First-principles data

Task: estimate the HSE06 hybrid DFT result for HfRhSi2 (Pmn21) (on the lattice of HfNiSi2).
Answer: electronic density of states near the Fermi level (within about 0.2 eV) 0.262 states/eV per atom